Calculated properties

With HSEsol, we obtain for the (110) surface of Sc5Co4Ga [P4/mmm] (6.6 Å film) (remark: doubtful: it includes the strain energy of another functional's geometry) a surface formation energy of 1.80 J m⁻².